At the r²SCAN level, BaSc(BO3)(CO3) in R3c shows a K_0 of 84 GPa. According to r²SCAN, CsCl-type OsAl has a K_0 of 257 GPa. According to r²SCAN, Cr2Be3Si in P63/mmc (no spin) has a K_0 of 205 GPa. At the r²SCAN level, Gd2Ir6Be11 in R-3m shows a K_0 of 162 GPa.